Calculated properties

## a free-standing (100) film of 6 cation layers cut from polar orthorhombic (Pca21) Hf0.5Zr0.5O2, polar axis c, Hf and Zr in alternate planes, 1×2 cell, bare, doped with 1 Ta for Hf and 1 N for O per 51 Å² cell, dopants in the outermost cation layer at the face with the lower vacuum level before doping
r2SCAN on r2SCAN+rVV10 geometries results
remark: the same calculation in r2SCAN+rVV10 missed its lab check; the doped film is only metastable; the doped film is only metastable with the dopants in the middle
segregation energy from the film's middle (negative if favorable): -0.694 eV per Ta

## free-standing slab model of the anatase (I41/amd) TiO₂ (101) surface containing 6 cation layers, 2×1 cell, bare faces, 1 tantalum in place of titanium and 1 nitrogen in place of oxygen per 39 Å² cell, dopants in the first cation layer from the surface
r2SCAN+rVV10 results
remark: this method missed its lab check
segregation energy from the film's middle (negative if favorable): -0.286 eV per Ta